First-principles data

r2SCAN+rVV10 predicts that Hg2CdTe2S [Cmc21] has a hole mass (along a) of 0.59 m_e, a hole mass (along b) of 0.74 m_e and a hole mass (along c) of 1.1 m_e. r²SCAN predicts that Cu4Au2Al [Cmmm] has a mean Bader basin volume (Cu) of 12.5 Å³, a mean Bader basin volume (Au) of 21.2 Å³ and a mean Bader basin volume (Al) of 6.7 Å³. r2SCAN+rVV10 predicts that C4H10NO5P [P-1] has a formation energy of -0.7 eV per atom. r²SCAN gives HfTiP2 [P6_3mc] a mean Bader charge (Hf) of 1.76 e, a mean Bader charge (Ti) of 1.52 e and a mean Bader charge (P) of -1.64 e. r²SCAN gives CoPtAl2 [Fm-3m] a magnetic moment of 0.0 μB per atom. r²SCAN predicts that Ca3Sn [P6_3/mmc] has a formation energy of -0.5 eV per atom. r2SCAN+U gives Ca2MgFeO6 [C2/m] a magnetisation of 0.43 T and a spin polarisation at Fermi level of -100 %. r2SCAN+rVV10 predicts that MnPS3 [P-31m] has a field gradient Vzz (Mn) of -1.29 ×10²¹ V/m², a field gradient's asymmetry (Mn) of 0.00, a quadrupole coupling size (Mn) of 10.3 MHz, a highest NQR line (Mn) of 3.08 MHz, a field gradient Vzz (P) of -1.06 ×10²¹ V/m² and a field gradient's asymmetry (P) of 0.00. r²SCAN gives Ta6VFe5 [Cmmm] a plasma frequency of 3.66 eV, a rms Fermi velocity of 3.16 ×10⁵ m/s, a resistivity times mean free path of 12.7 ×10⁻¹⁶ Ω m², a lowest plasma frequency of 3.52 eV, a highest plasma frequency of 3.73 eV and a resistivity times mean free path along best axis of 12.0 ×10⁻¹⁶ Ω m². r²SCAN gives Hf2PtAl3 [P6_3/mmc] a formation energy of -0.8 eV per atom. r2SCAN+rVV10 predicts that BaCu2HfSe4 [I222] has a volume of 26 Å³ per atom. r²SCAN gives NbRh2Pd2 [Cmcm] an interband ε2 (0.5 eV) of 106, an interband ε2 (0.75 eV) of 65, an interband ε2 (1 eV) of 67, an interband ε2 (1.25 eV) of 50, an interband ε2 (1.5 eV) of 40 and an interband ε2 (2 eV) of 37. r²SCAN gives monazite-type PrVO4 a formation energy of -3.2 eV per atom. r²SCAN gives Ti2Co2Ga [P4/mbm] a states at the Fermi level per eV per atom of its element (Ti 3d) of 0.98, a states at the Fermi level per eV per atom of its element (Co 3d) of 0.75, a states at the Fermi level per eV per atom of its element (Ga 4s) of 0.032 and a states at the Fermi level per eV per atom of its element (Ga 4p) of 0.41. r²SCAN predicts that Zr3NbPd12 [P4/mmm] has a resistivity times mean free path along worst axis of 68.3 ×10⁻¹⁶ Ω m² and a spin polarisation of current of 6 %. r²SCAN gives Pd2InAl [P4/mmm] (remark: metallic, and in good metals electrons carry most of the heat) an electronic thermal conductivity by Wiedemann Franz at 300 K of 85 W/(m K), a bulk over shear modulus of 3.09, a longitudinal sound speed of 4.74 km/s, a transverse sound speed of 2.25 km/s, a mean sound speed of 2.53 km/s, a Debye temperature of 300 K and a minimum lattice thermal conductivity of 0.82 W/(m K).